r2SCAN predicts that an O atom (bonded to 1 Ga and 2 Zn; 3.61 Å from the defect) at interstitial H (charge +1; as a hydroxyl; nearest metals Zn at 2.4 Å, In at 2.5 Å, Zn at 2.5 Å, In at 2.6 Å and Zn at 2.7 Å) in In-Ga-Zn oxide (amorphous, 1:1:4 metal atomic ratio) (remark: such values missed their lab check; a learned potential made the glass; includes a lasting rearrangement of the glass) has a ¹⁷O quadrupolar coupling constant C_Q of 4.03 MHz and a quadrupole asymmetry parameter η of 0.44. HSE06 on r2SCAN geometries gives an In atom (bonded to 4 O and 1 H; to 4 O without the defect; 2.24 Å from the defect) at an O vacancy holding one H (charge -1; as H on metal; the missing O was bonded to 3 In; nearest metals In at 1.8 Å, In at 2.2 Å, In at 2.2 Å, In at 2.9 Å and In at 3.6 Å) in In-Ga-Zn oxide (amorphous, 10:1:1 metal atomic ratio) (remark: such values missed their lab check, which had only other elements; a learned potential made the glass; it may ionize in a larger cell; metals trap two of the electrons, and in HSE06 such forms are almost never as stable as charge +1) a QCC C_Q for In-115 of 244 MHz. HSE06 on r2SCAN geometries gives an O atom (of a hydroxyl; neighbours Zn at 1.94 Å (which has 4 O), Zn at 1.97 Å (4 O), Zn at 2.40 Å (4 O); H at 1.014 Å; 1.01 Å from the defect) at interstitial H (charge +1; as a hydroxyl; nearest metals Zn at 2.3 Å, Zn at 2.4 Å, Zn at 2.5 Å, Zn at 2.6 Å and Zn at 3.1 Å) in amorphous In-Zn-O with In:Zn = 1:5 (remark: such values missed their lab check; a learned potential made the glass; the sign means little, as η is near 1) a ¹⁷O quadrupolar coupling constant C_Q of 3.70 MHz and a quadrupole asymmetry parameter η of 0.87. HSE06 predicts that substitutional Al on an Ga site near the amorphous Al₂O₃/amorphous InGaZnO₄ interface (distance to interface 1 = 2.2 Å, in a-InGaZnO₄, O coordination number 5) (remark: one site in one model; a metastable level; includes a wider rearrangement of the stack; this method missed its lab check; includes rebonding) has a vertical charge transition level above the VBM of amorphous InGaZnO₄ (charge +1 → 0) of 3.13 eV, a structural relaxation energy after vertical charging, q = +1 to q = 0 of 2.24 eV and a ΔQ between the relaxed geometries of charge states +1 and 0 of 11.0 amu^½ Å. r2SCAN+rVV10 predicts that polar orthorhombic (Pca21) HfO2 with La on 12.5% of the cation sites and compensating vacancies on 3.12% of the O sites (clamped to the polar phase's (001) plane at 0% biaxial strain, in its own lowest orientation, one quasi-random Hf28La4O62 cell) (remark: not checked against measurements) has a calculated energy gap (counting any defect levels) of 4.33 eV. PBE0-D3(BJ)//ωB97X-D3(BJ) predicts that the gas-phase reaction Ru(C2H5)Cp(CO)2 + C6H5OH → Ru(OC6H5)Cp(CO)2 + C2H6 (second reactant: a molecular model of a phenolic hydroxyl; surface modeled: an oxidised carbon mask, or a resist) (remark: not checked against measurements) has a relative enthalpy ΔH of the singlet TS in step 2 of 2 at 298 K (separated reactants as zero) of 86.0 kJ mol⁻¹. DD-RSH-CAM gives Pb on Sb's site in stibnite Sb2S3 [Pnma] (on the 4c site with 6 S neighbours at a mean 2.84 Å) (remark: spin-orbit coupling matters here, and is left out; this method missed its lab check) a (+/−) thermodynamic transition level above the valence band edge of 0.44 eV and a (+/−) thermodynamic transition level below the conduction band edge of 1.37 eV. r2SCAN+rVV10 predicts that a surface F atom (bonded to Hf; 0.9 Å above the adsorbate-free surface's top heavy atom) beside reacted F2 (split into 2 × F (on Hf)) on fluorinated monoclinic HfO2(001), with 7.6 bridging F per nm² (coverage 0.95 per nm²) (remark: one of several forms of this termination; the surface is metastable, as it has a lower form; other products may be lower) has an internuclear distance of the fluorine-hafnium bond of 1.89 Å. r2SCAN+rVV10//rev-vdW-DF2 predicts that the reaction CH3OH* → CH2OH* + H* on Ru(0001) precovered with 1.9 (MeCp) per nm² (1.59 nm² cell) (remark: the same calculation in rev-vdW-DF2 missed its lab check on clean surfaces' barriers; any barrier to entering the layer is left out) has an apparent activation barrier, referenced to the gas-phase reactant of -0.09 eV. rev-vdW-DF2//r2SCAN+rVV10 gives the reaction PCl3(g) → PCl2* + Cl* (dissociative adsorption) at neighbouring atoms of two dimers in one row (bare Si and bare Si) on otherwise hydrogen-terminated Si(001) 2x1 surface (A = 2.36 nm² per surface cell) (remark: r2SCAN+rVV10 missed its lab check on barriers) an activation barrier from the adsorbed state of 0.09 eV, a transition state energy with respect to the isolated reactants of -1.16 eV and a reverse barrier of 2.09 eV. r2SCAN on HSE06 geometries predicts that F on C's site next to vanadium (V, which isn't a vacancy) on Si's site in 4H-SiC [P63mc] (4H polytype, charge 0, spin 1, on the hexagonal site of Si and the quasi-cubic site of C, about Cs symmetry, nucleus: V with 1 F at 1.95 Å and 3 C at 1.99 to 2.01 Å, part of the defect and with the most spin) (remark: transition-metal guests' couplings missed their lab check; the orbital term is left out, and may be large) has an isotropic ⁵¹V hyperfine coupling constant of -8.36 MHz and an A_dip(⁵¹V) (A∥ = A_iso + 2A_dip) of -30.2 MHz. HSE06 predicts that the (Mg_Al + Cuᵢ) complex in alpha-Al₂O₃ [R3̄c, #167] (charge -1, spin 1/2, about C3 symmetry, nucleus: O with 3 Al at 1.79 to 1.88 Å and 1 Cu at 2.14 Å, 2.38 Å from the atom with the most spin, mean of 3 alike) (remark: this charge is never the stable one) has a Fermi contact hyperfine coupling a_iso of ¹⁷O of -174 MHz, a ¹⁷O anisotropic hfi parameter (A∥ − a)/2 of -15.2 MHz, a N↑ − N↓ in the atom's Voronoi cell of 0.107 electrons, a net s-electron spin within the atom's projector augmented-wave sphere of 0.018 electrons and a PAW-sphere p spin population of the atom of 0.070 electrons. optB86b-vdW on r2SCAN geometries predicts that a Cu_Ir center in IrSi [Pnma, #62] (chemical potentials bounded by the elemental phases or spontaneous vacancy formation, competing compounds not considered) (remark: not checked against measurements) has a Cu impurity formation energy in the Ir-rich limit, referenced to bulk Cu of 0.66 eV and a Cu impurity formation energy in the Si-rich limit, referenced to bulk Cu of -0.63 eV. r2SCAN gives the (V_Mo + Hᵢ) complex in molybdenite (MoS₂) [P6₃/mmc, #194] (2H, expt. lattice, -3 charge state) a mean Bader charge per atom for 4 S atoms lying 4.0 Å from the defect center of -0.63 e and a mean Bader charge per atom for 2 Mo atoms lying 4.6 Å from the defect center of 1.30 e. r2SCAN predicts that CdTe [F4̄3m, #216] (sheared along [110] on (001), cell otherwise free to relax) has a true shear stress at a shear strain of 36.8% of 4.57 GPa and a true shear stress at a shear strain of 38.5% of 3.59 GPa. HSE06 predicts that isolated niobium adatom on an unsupported 2H-WSe₂ monolayer (remark: the same atoms are lower as another defect; such sites, shapes and spins missed their lab check) has a total spin moment, charge state -1 of 0.0 Bohr magnetons, a nearest-neighbour Nb–W distance in charge state -1 of 2.39 Å and a q_Bader(Nb), charge state -1 of 1.05 e. r2SCAN with semicore states gives an O atom (bonded to 3 In and 1 Ga at 1.98 to 2.32 Å) in In-Ga-Zn oxide (amorphous, 2:1:1 metal atomic ratio) (no defects, quench #8) (remark: such values missed their lab check; a learned potential made the glass) a ¹⁷O quadrupolar coupling constant C_Q of 2.00 MHz. r2SCAN predicts that Si-site C complexed with F in the vicinity of the interface between SiO₂ and basal-plane 4H-SiC (in the 4H-SiC, 3.2 Å away from interface 1 with SiO₂, Si face (0001)) (remark: one site in one model; its depth differs with its charge; not checked against measurements) has an energy released on binding a free F atom, with the defect in charge state +1 both before and after of 2.79 eV, an energy released on binding a free F atom, with the defect in charge state 0 both before and after of 0.92 eV, an energy released on binding a free F atom, with the defect in charge state -1 both before and after of 1.46 eV, an energy released on binding a free F atom with the Fermi level in the middle of the 4H-SiC band gap of 0.99 eV and a F binding energy relative to the gas-phase atom (positive when bound, electron chemical potential at the 4H-SiC CBM) of 1.28 eV. RPBE//r2SCAN+rVV10 predicts that the etch step *In + *PH2 + HF(g) → *In-F + PH3(g) (HF turning PH2 into PH3; once the site has reacted with 2 HF) on bare (110) surface of InP (simulation cell of 1.47 nm²) (remark: not checked against measurements; other bonds change too) has an overall reaction energy at the best site identified (reactants and products both separated) of 0.04 eV. LAK on r2SCAN geometries gives a Ga atom (neighbours O at 1.87, 1.88, 2.00 and 2.17 Å; H at 1.68 Å; nearest metal Ga at 2.94 Å; 1.68 Å from the defect) at an O vacancy holding one H (charge 0; as H on metal; the missing O was bonded to 1 In, 1 Ga and 1 Zn; nearest metals In at 1.9 Å, Ga at 1.9 Å, Zn at 2.3 Å, Ga at 3.5 Å and Ga at 3.7 Å) in In-Ga-Zn oxide (amorphous, 1:4:1 metal atomic ratio) (remark: a learned potential made the glass; it may ionize in a larger cell; this form is never the stable one in HSE06) a s-channel spin population in the atom's projector augmented-wave sphere of 0.023 electrons, an atomic p spin population (PAW sphere) of 0.026 electrons and a d contribution to the atomic spin moment inside the PAW sphere of 0.004 electrons. CCSD(T)//ωB97X-D3(BJ) gives the gas-phase conversion of RuCl₃F to RuCl₂F₂ via protonolysis by HF with release of HCl (remark: the same calculation in ωB97M-V missed its lab check on activation energies; the saddle lies below the separated products; a ground state's spin is unsure; its basis overbinds saddles with such heavy atoms, so the barrier is probably too low) an activation enthalpy at 298 K (from separated reactants, quintet path) of 25.0 kJ/mol. PBEsol on HSE06 geometries gives a Rh_Zr center in monoclinic ZrO₂ [P2₁/c, #14] (charge +2, spin 3/2, about C1 symmetry, nucleus: Zr with 7 O at 2.03 to 2.29 Å, 3.8 Å from the atom with the most spin) (remark: hardly checked against measurements for such a metal; a lower, rearranged state exists; the isotropic part lacks core polarization) an anisotropic component (A∥ − A_iso)/2 of the ⁹¹Zr hyperfine tensor of 0.37 MHz. HSE06 predicts that the (Ga_As + Te_As) complex in cubic GaAs (charge 0, spin 1/2, about Cs symmetry, nucleus: Ga with 4 As at 2.46 Å, 6.18 Å from the atom with the most spin) has a N↑ − N↓ in the atom's Voronoi cell of 0.022 electrons, a net s-electron spin within the atom's projector augmented-wave sphere of 0.003 electrons, a PAW-sphere p spin population of the atom of 0.015 electrons and an integrated d spin density inside the atomic PAW sphere of 0.004 electrons. HSE06 on r2SCAN geometries gives a Ga atom (neighbours O at 1.88, 1.94, 1.98 and 2.04 Å; H at 1.67 Å; nearest metal In at 3.17 Å; 1.67 Å from the defect) at an O vacancy holding one H (charge -1; as H on metal; the missing O was bonded to 3 In and 1 Ga; nearest metals In at 1.9 Å, Ga at 2.1 Å, In at 2.1 Å, In at 2.6 Å and In at 3.3 Å) in amorphous In-Ga-O with In:Ga = 2:1 (remark: such values missed their lab check; a learned potential made the glass; the structure isn't a minimum in HSE06; it may ionize in a larger cell; metals trap two of the electrons, and in HSE06 such forms are almost never as stable as charge +1; the sign means little, as η is near 1) a nuclear quadrupole coupling constant C_Q of ⁷¹Ga of 22.7 MHz and a quadrupole asymmetry parameter η of 0.90. r2SCAN ΔSCF on r2SCAN+rVV10 geometries gives a C atom (in C8H19HfN2; bonded to 2 H, N and C; one of 3 alike) of the adsorbed product of the step O-Hf(NEt2)3* → O-Hf(NEt2)(NEtCHMe)* + HNEt2 (earlier: Hf(NEt2)4 binds at O-H and loses NEt2 as HNEt2) on α-cristobalite SiO₂(101) surface with 4.9 single silanol groups per nm² (surface concentration Γ = 0.61 nm⁻²) (remark: not checked against measurements; the product may have lower forms) a core-level C 1s binding-energy shift (relative to C bonded to 2 H, N and C in gaseous Hf(NEt2)4, a mean over 8 such atoms) of -0.06 eV, an initial-state part of the C 1s shift (relative to C bonded to 2 H, N and C in gaseous Hf(NEt2)4, a mean over 8 such atoms) of 0.30 eV and a final-state (screening) part of the C 1s shift (relative to C bonded to 2 H, N and C in gaseous Hf(NEt2)4, a mean over 8 such atoms) of -0.36 eV. r2SCAN ΔSCF on r2SCAN+rVV10 geometries gives an Al atom (bonded to 2 C and Cl, and to O of the surface) of intact adsorbed AlMe2Cl on amorphous Si₂N₂O (NH₂: 1.7 nm⁻², OH: 3.4 nm⁻², NH: 3.4 nm⁻²) (surface concentration Γ = 0.85 nm⁻²) (remark: not checked against measurements; one small patch, and a learned potential made the glass; the surface is metastable, as it has a lower form) a ΔBE(Al 2p3/2) vs. Al bonded to 2 C and Cl in AlMe2Cl(g) of -2.01 eV, a ΔEIS(Al 2p3/2) vs. Al bonded to 2 C and Cl in gaseous AlMe2Cl of -0.95 eV and a ΔEFS for Al 2p3/2 relative to Al bonded to 2 C and Cl in gaseous AlMe2Cl of -1.06 eV. ωB97M-V/SMD//B3LYP-D4 predicts that the second transition state in the aqueous cleavage of the Si-N bond of Si(NH2)2(OH)-N(SiH3)2 (a cluster model of silicon nitride) by HO2⁻ (keeping its O-O bond) (3 further explicit waters, etchant at 1 mol/L, associative path; at this point: H transfer) has a Wiberg bond index of the Si–N bond to the leaving group of 0.41, an IAO charge on the central Si atom of 1.72 e and an IAO atomic charge on the departing N atom of -1.20 e. r2SCAN+rVV10 predicts that the non-polar orthorhombic Pbcn phase of HfO₂ doped with calcium on 3.12% of the cation sites, with compensating vacancies on 1.56% and uncompensated vacancies on 3.12% of the O sites (stress-free, Hf₃₁CaO₆₁ SQS supercell, one configuration) has an effective coordination number of Ca of 5.0, an average length of bonds to Ca of 2.285 Å, an effective coordination number of Hf of 5.6, an average length of bonds to Hf of 2.076 Å, an effective coordination number of O of 2.9 and an average length of bonds to O of 2.079 Å. r2SCAN gives Rh in solid solution in ZrSi₂ [Cmcm, #63] (chemical potentials bounded by the elemental phases or spontaneous vacancy formation, competing compounds not considered) (remark: not checked against measurements) an equilibrium Ea for interstitial diffusion from the ground-state site, Zr-rich of 3.19 eV and an equilibrium Ea for interstitial diffusion from the ground-state site, Si-rich of 3.19 eV. RPBE on rescaled r2SCAN geometries predicts that (111) cleavage with In replacing Cu atoms at the fracture plane in Cu [Fm3̄m, #225] (indium sheet concentration 9.04/nm², equivalent to 1 in every 2 primitive planar cells, neutral supercell, split at an interlayer distance of 2.06 Å) (remark: not checked against measurements) has a W_sep(with In) − W_sep(pure) per In atom for rigid cleavage of -0.75 eV, a σ_max of the rigid traction–separation curve (estimated at the r²SCAN peak position) of 10.1 GPa and a peak traction change Δσ_max/σ_max,0 relative to the pure crystal (estimated at the r²SCAN peak opening) of -41.5 %. r2SCAN+rVV10 gives P21/c HfO₂ with Se substituting for 3.12% of the anions (unstrained Hf₃₂O₆₂Se₂ supercell) a mean static relative permittivity at constant strain of 19.0, a minimum principal value of the static relative permittivity tensor at fixed strain of 15.7, an intermediate principal value of the clamped static dielectric tensor of 19.4 and a largest principal static dielectric constant at fixed strain of 21.9. HISS + one-dimensional multiphonon theory with HSE06 coupling predicts that an Al_Ti center in rutile TiO₂ [P4₂/mnm, #136] (net spin moment: 1 μB for charge 0, 0 μB for charge -1) (remark: depends on the cell's size; the host also self-traps holes; from an extrapolated curve; other routes probably dominate; such values missed their lab check badly, and real capture can be far faster) has a direct multiphonon hole capture cross-section at 300 K, charge state -1 of 6.6e-15 cm².